With WC, we obtain for Pb4SSe2Te (Imma) (Imma order with 46% unlike pairs) (remark: doubtful: it includes the strain energy of another functional's geometry) an energy relative to the P2/m order of -0.004 meV/atom.
Calculations on the Ta-Ti-Nb-Mo compound TaTiNbMo$_{3}$ (P2$_{1}$/m) with TM (remark: doubtful: it includes the strain energy of another functional's geometry) yield an energy relative to the P2/m order of -5.424 meV/atom.
Calculations on the cadmium hafnium zirconium nitride Cd$_{2}$HfZrN$_{4}$ (Cmmm) with DFT (LDA) (remark: doubtful: it includes the strain energy of another functional's geometry) yield an energy relative to the P2/m order of 190.5 meV/atom.
Calculations on the lead cadmium tin selenide PbCdSn$_{2}$Se$_{4}$ (P$\bar{1}$) with DFT-PBEsol yield an energy relative to the P2/m order of -6.875 meV/atom.